{"formula": "Si", "case": "Al_{Si}–C_{i} complex, charge 0, spin 1/2, about C2v symmetry, nucleus: Si with 4 Si at 2.35 to 2.36 Å, 8.95 Å from the atom with the most spin, mean of 4 alike", "xc": "DFT-HSE06", "remark": "rough, as it's sensitive to the k-mesh; the isotropic part lacks core polarization", "eigenvalue of A(²⁹Si) closest to zero [MHz]": -4.09, "²⁹Si hyperfine parameter A_2 (principal values ordered by magnitude) [MHz]": -4.25, "²⁹Si A-tensor eigenvalue of greatest magnitude [MHz]": -4.84}
{"formula": "beta-Si3N4", "sg": "P63/m", "case": "Si_{N}–V_{N} complex, charge -1, spin 1/2, on the N site with 3 Si at a mean 1.74 Å and the N site with 3 Si at a mean 1.74 Å, about C1 symmetry, nucleus: Si with 3 N at 1.75 to 1.77 Å, with the most spin", "xc": "DFT-HSE06", "remark": "this charge is never the stable one; the isotropic part lacks core polarization", "eigenvalue of A(²⁹Si) closest to zero [MHz]": -691, "²⁹Si hyperfine parameter A_2 (principal values ordered by magnitude) [MHz]": -695, "²⁹Si A-tensor eigenvalue of greatest magnitude [MHz]": -815}
{"formula": "4H-SiC", "sg": "P63mc", "case": "F on C's site next to a vacancy of C, 4H polytype, charge +2, spin 1/2, on the quasi-cubic site of C and the quasi-cubic site of C, about C1 symmetry, nucleus: Si with 4 C at 1.88 to 1.89 Å, 6.26 Å from the atom with the most spin", "xc": "DFT-HSE06", "remark": "the isotropic part lacks core polarization", "eigenvalue of A(²⁹Si) closest to zero [MHz]": -13.2, "²⁹Si hyperfine parameter A_2 (principal values ordered by magnitude) [MHz]": -13.3, "²⁹Si A-tensor eigenvalue of greatest magnitude [MHz]": -20.2}
{"formula": "alpha-quartz SiO2", "sg": "P3221", "case": "C on O's site next to C on O's site, charge -1, spin 1/2, about C1 symmetry, nucleus: Si with 3 O at 1.62 to 1.64 Å and 1 C at 1.80 Å, 1.8 Å from the atom with the most spin", "xc": "DFT-HSE06", "remark": "the isotropic part lacks core polarization", "eigenvalue of A(²⁹Si) closest to zero [MHz]": 10.9, "²⁹Si hyperfine parameter A_2 (principal values ordered by magnitude) [MHz]": 17.7, "²⁹Si A-tensor eigenvalue of greatest magnitude [MHz]": 18.4}
{"formula": "zinc-blende Si0.5Ge0.5", "case": "P_{Ge}–V_{Si} complex, an ordered alloy, charge -2, spin 1/2, about Cs symmetry, nucleus: Si with 4 Ge at 2.40 to 2.41 Å, 6.22 Å from the atom with the most spin, mean of 2 alike", "xc": "DFT-HSE06", "remark": "the isotropic part lacks core polarization", "eigenvalue of A(²⁹Si) closest to zero [MHz]": -6.52, "²⁹Si hyperfine parameter A_2 (principal values ordered by magnitude) [MHz]": -6.83, "²⁹Si A-tensor eigenvalue of greatest magnitude [MHz]": -9.60}
{"formula": "sinoite (Si2N2O)", "case": "V_{Si} center, charge -3, spin 1/2, about C1 symmetry, nucleus: Si with 2 O at 1.67 Å and 2 N at 1.67 to 1.74 Å, part of the defect, 1.67 Å from the atom with the most spin", "xc": "DFT-HSE06", "remark": "the isotropic part lacks core polarization", "eigenvalue of A(²⁹Si) closest to zero [MHz]": 23.1, "²⁹Si hyperfine parameter A_2 (principal values ordered by magnitude) [MHz]": 29.7, "²⁹Si A-tensor eigenvalue of greatest magnitude [MHz]": 30.6}